Calculated properties

Calculations on gaseous PtHMe(cod) (name: (1,5-cyclooctadiene)hydrido(methyl)platinum) with ωB97M-V//ωB97X-D3(BJ) yield a platinum 5d content of the orbital vacated by vertical electron removal of 45 %, a carbon 2p content of the orbital vacated by vertical electron removal of 27 %, a platinum 6s content of the orbital vacated by vertical electron removal of 14 %, a hydrogen 1s content of the orbital vacated by vertical electron removal of 11 % and an RMS radius of the orbital vacated by vertical ionization of 1.6 Å.